Simulation summary

ZnHgS₂ (P3m1, trigonal) / GLLB-SC / m_e* 0.12 m_0